Simulation summary

## ThCr2Si2-type LaCo2Si2 (No. 139), partner: Cu(111)
a learned potential, on a structure that it relaxed and DFT didn't results
work of adhesion to Cu(111) from a machine-learning potential (structure relaxed with the potential, not with DFT): 2.55 J m-2

## V5CoSi2 (P-4m2), partner: Cu(111), face: (1 0 1)
a learned potential, on a structure that it relaxed and DFT didn't results
work of adhesion to Cu(111) from a machine-learning potential (structure relaxed with the potential, not with DFT): 3.81 J m-2
wetting ratio with Cu(111) from a machine-learned potential (structure relaxed with that potential, not with DFT): 1.07

## Ga1 Ir4 Pr1 (No. 187), partner: Cu(111), face: (0 0 1)
a learned potential, on a structure that it relaxed and DFT didn't results
work of adhesion to Cu(111) from a machine-learning potential (structure relaxed with the potential, not with DFT): 3.93 J m-2

## Al2 Ga1 Ir5 Zn2 (No. 123), partner: Cu(111)
a learned potential, on a structure that it relaxed and DFT didn't results
work of adhesion to Cu(111) from a machine-learning potential (structure relaxed with the potential, not with DFT): 4.23 J m-2
wetting ratio with Cu(111) from a machine-learned potential (structure relaxed with that potential, not with DFT): 1.18